With DFT-PBE, we obtain for a sheet of WSSe (-0.5% biaxial strain in its plane) a strain energy of 0.835 meV/atom and an average in-plane stress (tensile positive) of -0.802 N/m.
With DFT-PBE, we obtain for HfZrGe2O8 (space group I-4) (+1% uniaxial strain along [110], other dimensions held) a strain energy of 1.054 meV/atom and a uniaxial stress (+ tensile, − compressive) of 3.655 GPa.